DFT results

Calculations on ScCu2InO4 in P-3m1 with PBE yield a lowest optical phonon at the zone centre (negative if imaginary) of 45.03 cm⁻¹. Calculations on orthorhombic tridymite (SiO2) in C2221 (+1.6% strain along [100], no Poisson relaxation) with SevenNet-l3i5+D3(BJ) (machine-learned potential) yield a lowest optical phonon at the zone centre (negative if imaginary) of 49.47 cm⁻¹. With r2SCAN, we obtain for ZrO2 in Pbcn a lowest optical phonon at the zone centre (negative if imaginary) of 124.1 cm⁻¹. With PBEsol, we obtain for NbMnCoAl in F-43m (-1% biaxial strain in the (001) plane) a lowest optical phonon at the zone centre (negative if imaginary) of 222.3 cm⁻¹. Calculations on brookite TiO2 (+1.5% (100) biaxial strain) with GFN1-xTB (tight binding) yield a lowest optical phonon at the zone centre (negative if imaginary) of 81.08 cm⁻¹. Calculations on an isolated sheet of WSSe with PBEsol yield a lowest optical phonon at the zone centre (negative if imaginary) of 202.4 cm⁻¹. With PBE+D3(BJ), we obtain for ε-InSe (-1.6% (0001) biaxial strain) a lowest optical phonon at the zone centre (negative if imaginary) of 17.23 cm⁻¹. Calculations on TiBrCl in P4/nmm with PBE yield a lowest optical phonon at the zone centre (negative if imaginary) of -27.94 cm⁻¹. Calculations on In4Al4P4Sb3As in R3m (+1% (0001) biaxial strain) with PET-MAD-S 1.6 (machine-learned potential) yield a lowest optical phonon at the zone centre (negative if imaginary) of 42.24 cm⁻¹. With MACE-MPA-0 (machine-learned potential), we obtain for BaPbHfZrO6 in Pmmm a lowest optical phonon at the zone centre (negative if imaginary) of -101.5 cm⁻¹. Calculations on MgCoO3 in Pm-3m with PET-OMat-S (machine-learned potential) yield a lowest optical phonon at the zone centre (negative if imaginary) of -228.9 cm⁻¹. With PBEsol, we obtain for Sn2SSe in R-3m (-0.5% biaxial strain in the (11-20) plane) a lowest optical phonon at the zone centre (negative if imaginary) of 33.85 cm⁻¹.